| formula | space group | method | volume [Å³ per atom] |
|---|---|---|---|
| Be2CuKAs2 | R-3m | HSE06+D3 | 16.8 |
| (C6H2O2Cl2)(Cl2) | P-1 | r²SCAN+D4 | 15.2 |
| CdRh2Er | Fm-3m | DFT (PBE) | 18.0 |
| half-Heusler RhUSb | - | r2SCAN meta-GGA | 23.6 |
| MoBrF2 | Immm | r²SCAN+rVV10 | 20.2 |
| SnP2Se3S3 | R3 | rev-vdW-DF2 | 24.4 |
| NbAgS2 | P63/mmc | r2SCAN meta-GGA | 17.7 |
| BaKF3 | Pm-3m | r2SCAN meta-GGA | 25.5 |